Computed values

We ran RPBE ΔSCF on r2SCAN+rVV10 geometries on a surface W atom (bonded to 10 W, and to C and O of the adsorbate; 0.1 Å above the adsorbate-free surface's top heavy atom; one of 6 alike) beside the adsorbed product of the step CCTBA → CO* + C11H10Co2O5* (CCTBA dissociates at its Co-C bond) on clean W(110) (adsorbate coverage of 0.88 per nm²) (remark: its lab check passed, but had no case like this; the product may have lower forms) and found that its core-level W 4f7/2 binding energy (from the Fermi level, calibrated to one measured line) is 31.31 eV and its core-level W 4f7/2 binding-energy shift (relative to the substrate's own line) is -0.08 eV.
We ran LAK ΔSCF on r2SCAN geometries on a W atom (bonded to 1 H at 1.89 Å, 1 O at 2.33 Å and 6 W at 2.67 to 3.22 Å; bonded to the added H; in the electrode's outer plane) at H on O's site (1.3 Å outside the electrode's outer plane) in a stack of amorphous HfO2 between W(110) electrodes with 6.2 more O per nm² (remark: atoms' shifts narrowly missed their lab check; one small model of the interface; the stack has a lower, rebuilt form) and found that its core-level W 4f7/2 binding energy (from the Fermi level, calibrated to one measured line) is 31.21 eV and its core-level W 4f binding-energy shift (relative to the mean line inside the electrode without the defect) is 0.05 eV.